Calculated properties

PBEsol+SOC gives T′-La2PdO4 (I4/mmm) a calculated band gap E_g of 0.00 eV.

PBEsol+U predicts that MgVO2 (C2/m) (uniaxial strain ε = -1% along [100]) has a maximum atom-resolved spin moment of 2.595 μ_B.

GFN1-xTB (tight binding) predicts that ordered AlP0.875As0.125 (F-43m) (remark: without LO-TO splitting) has a highest-frequency Γ mode without LO–TO splitting of 376 1/cm.

PET-OMat-S (machine-learned potential) gives Mg2Hg2ZnS5 (Cm) a volume of 23.9 Å3/atom.

DFT-PBEsol predicts that NaYO2 (P6_3/mmc) (uniaxial strain ε = -2% along [11-20]) (remark: without LO-TO splitting) has a highest-frequency Γ mode without LO–TO splitting of 527 1/cm.

DFT-PBEsol predicts that Ga2Al2N3As (P3m1) ((0001)-plane biaxial strain: +1%) has a volume of 13.4 Å3/atom.

DFT-PBEsol predicts that Pt2Cu (C2/c) (constrained to the Al2Cu lattice) has a total EPC strength λ of 0.489 and an electron mean free path λ (300 K) of 4.447 nm.

DFT (r2SCAN) gives VAu5 (P4/mmm) (remark: not the ground state; doubtful) a minimum optical phonon frequency ω_min at the Γ point (imaginary modes negative) of 32.64 1/cm.

DFT (r2SCAN) predicts that TiW5Sb2 (P-4m2) has a mean density of states in a window of roughly ±0.2 eV centred on E_F of 0.499 states/eV per atom.

r2SCAN+rVV10 predicts that K2TaSBr5 (I4mm) has a volume of 30.1 Å3/atom.

MACE-MPA-0 (machine-learned potential) predicts that MnCd3O4 (Pmmm) (remark: not the ground state; without LO-TO splitting) has a highest-frequency Γ mode without LO–TO splitting of 424 1/cm.

DFT (LDA) predicts that TaRuCoMg (F-43m) (constrained to the TaRuCoZn lattice) has a mean density of states in a window of roughly ±0.2 eV centred on E_F of 0.183 states/eV per atom, a mean Fermi speed of 4.065 10⁵ m/s and a maximum atom-resolved spin moment of 0.000 μ_B.

DFT-PBEsol predicts that NbRhCo2Ni2 (Imm2) has a mean density of states in a window of roughly ±0.4 eV centred on E_F of 1.344 states/eV per atom, a near-E_F spin polarization of -37.70 %, a G_H of 114.8 GPa, a Young's modulus E in the Hill approximation of 296.2 GPa, a maximum zone-centre phonon frequency ω_max of the modelled cell of 409.3 1/cm and a maximum atom-resolved spin moment of 1.216 μ_B.

DFT-PBEsol gives CaLaAg2 (Fm-3m) a mean density of states in a window of roughly ±0.2 eV centred on E_F of 0.748 states/eV per atom and a mean Fermi speed of 4.384 10⁵ m/s.

DFT (r2SCAN) gives CrAg3Te4 (P-43m) (remark: without LO-TO splitting) a highest-frequency Γ mode without LO–TO splitting of 228 1/cm.

optPBE-vdW predicts that CuSiTe3 (R-3) (remark: doubtful: it includes the strain energy of another functional's geometry) has an enthalpy of formation of 0.05 eV per atom.